Crystal & Symmetry & Case & Method & Remark & Result \\
\hline
(CH₃)₃CNH₂_ads → (CH₃)₃CNH_ads + H_ads on silicon-terminated Mo₅Si₃(110) & - & - & harmonic transition-state theory on RPBE//rev-vdW-DF2 & - & log10 of the forward rate constant in s⁻¹ (200 °C) 3.4; log10 of the forward rate constant in s⁻¹ (300 °C) 5.0; log10 of the forward rate constant in s⁻¹ (400 °C) 6.1; log10 of the backward rate constant in s⁻¹ (300 °C, per site at unit coverages) -0.9; log10 of the reaction probability per collision from the gas (300 °C) -12.6 \\
amorphous SiO2 with 4.1 OH per nm² & - & band of the symmetric C-H stretch of CH3 bonded to Si (2 modes per cell) at the reacting site after the step O-H* + O-SiMe2(NMe2)* → (O)2SiMe2* + HNMe2 (earlier: SiMe2(NMe2)2 binds at O-H and loses NMe2 as HNMe2), 1.5 nm² cell & r2SCAN+rVV10 & one small patch, and a learned potential made the glass; the product may have lower forms & mean length of the stretching bonds 1.094 Å; Cartesian force constant between the bond's two atoms (along the bond) 30.2 eV/Å² \\
hydrolytic Si–N scission by the acid H₃O⁺(aq) in a SiF₃-N(SiH₃)₂ cluster representing silicon nitride & - & microsolvated by 3 extra waters, 1 mol/L etchant, associative route & LC-ωPBE-D3(BJ)/SMD//B3LYP-D4 & this method missed its lab check; in ωB97M-V/SMD it lies below a neighboring minimum, so is no barrier from that side & Gibbs energy of the second transition state relative to the separated reactants (2 H transfers, 25 °C) 57.9 kJ/mol \\
gaseous Hf(C2H5)Cl3 & - & - & ωB97X-D3(BJ) & - & dipole moment 1.47 D \\
a 2-atom Co cluster on monolayer WS2 & - & unreacted with the surface & rev-vdW-DF2 & the same calculation in r2SCAN+rVV10 missed its lab check; rests on an intact structure that is metastable against reacting with the surface & energy of the heaped or upright form less the flat-lying form 0.81 eV \\
gas-phase electron-impact dissociative ionization e + WF₅(NCO) → WF₅⁺ + NCO + 2e & - & - & ωB97M-V//ωB97X-D3(BJ) & not checked against measurements & thermochemical threshold energy at 0 K 12.73 eV \\
silicon-I & - & hydrogen–palladium defect pair (Hᵢ–Pd_Si), defect charge 0, electron spin 1/2, point symmetry ~C1 & PBEsol on HSE06 geometries & - & net spin on all the H atoms 0.02 electrons; net spin on all the Pd atoms 0.15 electrons; net spin on all the Si atoms 0.82 electrons \\
amorphous gallium zinc oxide with an atomic Ga:Zn ratio of 1:5 & - & O atom (bonded to 1 Ga and 3 Zn at 1.82 to 2.08 Å), sample 2, generated by quenching, no defect introduced & HSE06 on r2SCAN geometries & such values missed their lab check; a learned potential made the glass & quadrupole coupling C_Q of ¹⁷O -2.82 MHz \\
gas-phase reaction Ru(EtCp)2 + Si(OH)(NH2)3 → Ru(OSi(NH2)3)(EtCp) + EtCpH & - & second reactant: a molecular model of a silanol on nitride; surface modeled: silicon nitride; EtCpH: 1-ethylcyclopentadiene & ωB97M-V//ωB97X-D3(BJ) & not checked against measurements; the new group bends back onto the metal, which a surface may not allow & reaction enthalpy at 298 K 199.8 kJ/mol; Gibbs energy of reaction at 100 °C and 1 bar 194.2 kJ/mol; Gibbs energy of reaction at 200 °C and 1 bar 193.3 kJ/mol; Gibbs energy of reaction at 300 °C and 1 bar 192.7 kJ/mol; Gibbs energy of reaction at 400 °C and 1 bar 192.3 kJ/mol \\
rutile tin dioxide & - & fluorine at an interstitial site (Fᵢ) & DD-RSH-CAM & a lower state may be missing; the guest may have taken a host atom's site; the host's gap may be too wide; this method missed its lab check & transition level above valence band (+1/-1) 3.26 eV; transition level below conduction band (+1/-1) 0.89 eV \\
hydroxylated monoclinic HfO₂(-111) surface (2.3 terminal OH/nm², 2.3 bridging OH/nm²) & - & Cl atom (bonded to Cl; accepting an H bond from O) of intact adsorbed Cl2, coverage = 0.76/nm2 & r2SCAN ΔSCF on r2SCAN+rVV10 geometries & not checked against measurements; less sure, as electrons probably drifted into a level that the hole pulls down & core-level Cl 2p3/2 binding-energy shift (relative to Cl bonded to Cl in gaseous Cl2) -3.34 eV; final-state (screening) part of the Cl 2p3/2 shift (relative to Cl bonded to Cl in gaseous Cl2) -2.38 eV \\
Zn-Si co-doped wurtzite AlN with 8.33% Zn and 8.33% Si on the cation sites & - & (0001) thin film, +1% epitaxial strain, one Al₄₀Zn₄Si₄N₄₈ SQS supercell, lowest unconstrained path found for ferroelectric switching of 48 f.u. & DFT (PBEsol) & not checked against measurements & switching barrier 83.6 meV per formula unit \\
zinc-blende cadmium sulphide & F-43m & copper at an interstitial site (Cuᵢ) & DD-RSH-CAM & a lower state may be missing; this method missed its lab check on levels & zero phonon line (electron capture at charge +2) 2.16 eV; relaxation energy (electron capture at charge +2) 0.53 eV; mean phonon energy (electron capture at charge +2) 26 meV; lower bound on the Huang Rhys factor (electron capture at charge +2) 20.4; classical barrier to nonradiative capture (electron capture at charge +2) 1.26 eV; emission peak if radiative (electron capture at charge +2) 1.63 eV \\
amorphous carbon-doped silicon oxide (SiCOH) with a methyl/Si molar ratio of unity (represented by Si₂₂C₂₂O₃₃H₆₆) & - & one CO2 molecule, most stable site in a single supercell, center 2.13 Å from the nearest unperturbed host atom, shortest guest–host distance d(C–H) = 2.56 Å & PBE0-D3(BJ) on r2SCAN+rVV10 geometries & not checked against measurements; the glass is a bond-switching model & solution energy (from the free gas, negative if bound) -0.31 eV \\
one Cu atom on free-standing monolayer 1H-MoTe2 with one Te vacancy in the upper face & - & - & HSE06+rVV10 on r2SCAN+rVV10 geometries & not checked against measurements; the highest hop lies on one face, not in the crossing & barrier to pass through the sheet from where it lands (from above) 1.87 eV; barrier to pass through the sheet from where it lands (from below) 0.41 eV \\
polar orthorhombic (Pca21) ZrO2 with Mg on 3.12% of the cation sites and compensating vacancies on 1.56% of the O sites & - & clamped to the polar phase's (111) plane at 0% biaxial strain, in its own lowest orientation, one quasi-random Zr31MgO63 cell & DFT (PBEsol) & not checked against measurements & energy relative to the polar Pca21 film 0.0 meV per formula unit \\
reaction Cu(dmap)2(g) + 2 Al(C2H5)3(g) → CuAl2(s) + Hdmap(g) + CH3N(CH3)CH2C(CH3)O(g) + 6 C2H4(g) + 3 H2(g) & - & Hdmap: 1-dimethylamino-2-propanol, dmap: 1-dimethylamino-2-propoxide & optB88-vdW//rev-vdW-DF2 & this method missed its lab check, putting depositions too far uphill & electronic reaction energy 4.52 eV; reaction free energy with each gas at 1 bar (200 °C) -1.68 eV; reaction free energy with each gas at 1 bar (300 °C) -2.79 eV; reaction free energy with each gas at 1 bar (400 °C) -3.88 eV \\
thermal ALD of Ir on Ir(111) from IrCl3, then O2, then CH3OH & - & doses: 10 Pa for 2 s then 100 Pa for 10 s then 100 Pa for 10 s, with 5 s purges & a mean-field microkinetic model on r2SCAN+rVV10//rev-vdW-DF2 (worse than guessing on published processes) & this model missed its lab check; unlimited, CVD-like growth from an endless supply of gas, with solid C favoured & net Ir growth per cycle (400 °C) 76 atoms/nm² \\
rhodium metal & Fm-3m & O interstitial at the (111) intrinsic stacking fault & DFT (r2SCAN) & - & Bader charge of O (on the lowest site in the fault) -0.87 e; distance from O to its nearest atom (on the lowest site in the fault) 1.916 Å; Bader charge of O (far from the fault) -0.87 e; distance from O to its nearest atom (far from the fault) 1.911 Å; relaxation volume (far from the fault) 11.9 Å³ \\
a-InGaZnO (In:Ga:Zn = 1:1:2) & - & Zn atom (neighbours O at 1.86, 1.87 and 1.99 Å; nearest metal In at 2.70 Å; 2.47 Å from the defect) at an O vacancy holding one H (charge 0; as H on metal; the missing O was bonded to 1 In, 1 Ga and 2 Zn; nearest metals Ga at 1.8 Å, Zn at 2.3 Å, In at 2.5 Å, Zn at 2.5 Å and Ga at 3.4 Å) & LAK on r2SCAN geometries & not checked against measurements; a learned potential made the glass; the isotropic part lacks core polarization; this form is never the stable one in HSE06 & isotropic ⁶⁷Zn hyperfine coupling 1.8 MHz; principal ⁶⁷Zn hyperfine value (smallest in size) 0.7 MHz; principal ⁶⁷Zn hyperfine value (middle in size) -9.6 MHz; principal ⁶⁷Zn hyperfine value (largest in size) 14.2 MHz \\
gas-phase reaction [GaCl2(NH2)]2 → 2 GaCl2(NH2) & - & - & ωB97M-V//PBE0-D3(BJ) & not checked against measurements & dissociation enthalpy at 298 K 225.3 kJ/mol; Gibbs energy of reaction at 298 K and 1 bar 160 kJ/mol; Gibbs energy of reaction at 500 K and 1 bar 113 kJ/mol; Gibbs energy of reaction at 700 K and 1 bar 66 kJ/mol \\
gas-phase reaction Ga(iPr-amd)3 → Ga(iPr-amd)2 + iPr-amd & - & iPr-amd: N,N'-diisopropylacetamidinato & PBE0-D3(BJ) & not checked against measurements & bond dissociation enthalpy at 298 K 343.8 kJ/mol; reaction entropy at 298 K and 1 bar 251 J/(mol K) \\
N_O in amorphous In-Zn oxide (In:Zn = 1:2) & - & - & DD-PBE0 & a learned potential made the glass; not checked against measurements, and a related check on crystals missed; a single hole may be bound too weakly & standard deviation over sites of the transition level (+1/0) 0.34 eV; standard deviation over sites of the transition level (0/-1) 0.32 eV; standard deviation over sites of the transition level above valence band (+1/0) 0.35 eV; standard deviation over sites of the transition level above valence band (0/-1) 0.35 eV \\
perovskite CaTiO3 & - & (001) film at -1% biaxial strain, space group Pm, pseudocubic axes a ≤ b, single domain at 0 K and fixed strain & r2SCAN+rVV10 with PBEsol's Born charges and ε∞ & this method missed its lab check; functionals disagree over twofold along one direction; functionals disagree on whether it's polar; the cell is polar, so this may be a frozen ferroelectric's response; r2SCAN+rVV10 overestimates undoped CaTiO3's permittivity & lowest principal static permittivity 123; middle principal static permittivity 124; highest principal static permittivity 276 \\